{"compound": "rhombohedral Zr3C", "space_group": "No. 166", "system": "Pd at infinite dilution", "method": "DFT-r2SCAN", "solution energy of Pd relative to its pure element [eV]": -0.74, "solution energy of Pd at the solubility limit [eV]": 0.74, "Pd impurity relaxation volume Ω_rel [Å³]": -8.1}
{"compound": "trigonal YHf2N3", "space_group": "No. 164", "system": "Pd at infinite dilution", "method": "DFT-r2SCAN", "solution energy of Pd relative to its pure element [eV]": 1.65, "solution energy of Pd at the solubility limit [eV]": 2.29, "Pd impurity relaxation volume Ω_rel [Å³]": 0.7}